Computed values

PBEsol ΔSCF on r2SCAN+rVV10 geometries predicts that a surface Ga atom (bonded to H and 3 O; 0.1 Å above the adsorbate-free surface's top heavy atom) beside reacted GeH4 (split into GeH3 (on O) and H (on Ga)) on clean (010) surface of β-Ga2O3 (θ = 0.73 nm⁻²) (remark: its lab check passed, but had no case like this; the surface is metastable, as it has a lower form; other products may be lower) has a Ga 2p3/2 BE shift from the substrate signal of 0.00 eV. r2SCAN ΔSCF on r2SCAN+rVV10 geometries gives a Ga atom (in C4H10GaO3; bonded to O and C, and to 2 O of the surface) of the adsorbed product of the step O-GaEt2* + O3 → O-GaEt(OOOEt)* (earlier: GaEt3 binds at O-H and loses Et as C2H6) on α-cristobalite SiO2 (101) with silanol number α_OH = 4.9 nm⁻² (single silanols) (θ = 0.61 nm⁻²) (remark: not checked against measurements; the product may have lower forms) a ΔE_B(Ga 2p3/2) referenced to Ga bonded to 3 C in gas-phase Ga(C2H5)3 of 0.59 eV, an initial-state part of the Ga 2p3/2 shift (relative to Ga bonded to 3 C in gaseous GaEt3) of 0.80 eV and a final-state (screening) part of the Ga 2p3/2 shift (relative to Ga bonded to 3 C in gaseous GaEt3) of -0.21 eV. HSE06 ΔSCF on r2SCAN+rVV10 geometries gives a surface Ga atom (bonded to 3 O, and to N of the adsorbate; 1.1 Å below the adsorbate-free surface's top heavy atom) beside the adsorbed product of the step O-Hf(NEtMe)3* + H2O → O-Hf(NEtMe)2(OH)* + HNEtMe (earlier: Hf(NEtMe)4 binds at O-H and loses NEtMe as HNEtMe) on OH-terminated amorphous InGaZnO4 (6.9 OH nm⁻²) (θ = 0.86 nm⁻²) (remark: its lab check passed, but had no case like this; one small patch, and a learned potential made the glass; the surface is metastable, as it has a lower form; the product may have lower forms) a Ga 2p3/2 BE shift from the substrate signal of 0.19 eV. PBEsol ΔSCF on r2SCAN+rVV10 geometries predicts that a surface Ga atom (bonded to 3 As, and to O of the adsorbate; 0.5 Å below the adsorbate-free surface's top heavy atom; one of 2 alike) beside intact adsorbed Si(OEt)4 on bare GaAs(110) surface (θ = 0.74 nm⁻²) (remark: its lab check passed, but had no case like this) has a Ga 2p3/2 BE shift from the substrate signal of 0.24 eV. PBEsol ΔSCF on r2SCAN+rVV10 geometries predicts that a Ga atom (in C2H6Ga; bonded to 2 C, and to 2 O of the surface) of reacted GaMe3 (split into C2H6Ga (on O) and CH3 (on Al)) on Al2O3 (amorphous, bare surface) (θ = 0.90 nm⁻²) (remark: not checked against measurements; one small patch, and a learned potential made the glass; other products may be lower) has a Ga 2p3/2 core-level shift with respect to Ga bound to 3 C in gaseous Ga(CH3)3 of -0.34 eV. r2SCAN ΔSCF on r2SCAN+rVV10 geometries predicts that a Ga atom (bonded to 3 C, and to O of the surface) of intact adsorbed GaEt3 on clean m-HfO2(001) (θ = 0.95 nm⁻²) (remark: not checked against measurements; the surface is metastable, as it has a lower form) has a ΔE_B(Ga 2p3/2) referenced to Ga bonded to 3 C in gas-phase Ga(C2H5)3 of -0.88 eV, an initial-state part of the Ga 2p3/2 shift (relative to Ga bonded to 3 C in gaseous GaEt3) of 0.29 eV and a final-state (screening) part of the Ga 2p3/2 shift (relative to Ga bonded to 3 C in gaseous GaEt3) of -1.17 eV. HSE06 ΔSCF on r2SCAN+rVV10 geometries predicts that a Ga atom (in C2H6Ga; bonded to 2 C, and to As of the surface) of reacted GaMe3 (split into C2H6Ga (on As) and CH3 (on Ga)) on bare In0.5Ga0.5As(110) surface (θ = 0.69 nm⁻²) (remark: its lab check passed, but had no case like this; the alloy is an ordered stand-in; other products may be lower) has a Ga 2p3/2 BE shift from the substrate signal of 0.50 eV. PBEsol ΔSCF on r2SCAN+rVV10 geometries predicts that a surface Ga atom (bonded to H and 3 N; 0.1 Å above the adsorbate-free surface's top heavy atom; one of 2 alike) beside reacted Si2H6 (split into H4Si2 (on N) and 2 × H (on Ga)) on bare GaN(10-10) surface (θ = 1.01 nm⁻²) (remark: its lab check passed, but had no case like this; other products may be lower) has a Ga 2p3/2 BE shift from the substrate signal of 0.33 eV.